Au2Al2Se3S in C2; r2SCAN; effective mass of holes at 2° to the a-axis 0.70 m_e; hole effective mass at 2° from the normal to the ab plane 3.0 m_e; effective mass of holes in the b direction 3.4 m_e